Computed values

| formula | space group | system | theory | remark | result | lab value |
|---|---|---|---|---|---|---|
| Ni3Ti-type HfPd₃ | - | Pd_Hf⁰ center (site 2 of 2), 32-atom host supercell, Hf-rich regime | r²SCAN+D3(BJ)-ATM | doubtful: it includes the strain energy of another functional's geometry | formation energy 4.56 eV | - |
| Mn₂FeCo₅ | No. 12 | - | PET-OMat-S (machine-learned potential) | - | volume 11.5 Å³ per atom | - |
| monoclinic ZrO₂ | No. 14 | (001) surface, film thickness 10.4 Å | RPBE | - | ionization energy 6.87 eV | - |
| SnBiSbTe₄ | No. 160 | - | rev-vdW-DF2 | doubtful: the gap is so narrow that the bands may be inverted | hole mass (harmonic mean over directions) 0.070 m_e | - |
| LaBiAl₂O₆ | No. 121 | - | PBE | doubtful: the cell and its end members may not have kept one structure | energy of mixing from LaAlO3 and BiAlO3 in the I4/mcm structure -2.475 meV/atom | - |
| InGaPSb | No. 160 | - | PBEsol | - | volume 27.1 Å³ per atom | - |
| Li3N | P6/mmm | Ni substituting for Li (6-fold site), 1 in 24 | PBEsol | - | substitution energy 1.63 eV | - |
| InGaSb₂ | No. 31 | (100) surface, film thickness 4.4 Å | LDA | - | calculated smallest direct gap 1.215 eV | bulk Ga0.5In0.5Sb (alloy, F-43m): band gap 0.43 eV |
| wurtzite CdO | - | Oᵢ⁰ center, -1% biaxial (0001) strain, 36-atom supercell, Cd-rich conditions | SevenNet-l3i5 (machine-learned potential) | - | formation energy 3.46 eV | - |
| Au5Ag | - | (100) film, about 14 Å thick ({111} on the underlying cubic axes), with Pd for the outermost Au | PBE | - | mean distance to the nearest neighbour 2.846 Å; height between the outermost atoms 11.66 Å; distance from a replaced site to the nearest atom of the rest of the film 2.808 Å | - |
| Fe₄Co | No. 87 | (110) surface, film thickness 13.5 Å | PBE | - | magnetic moment 2.47 μB per atom | - |
| 1T-HfS₂ | - | sheet, 5 monolayers | LDA | - | ionization energy 6.40 eV | - |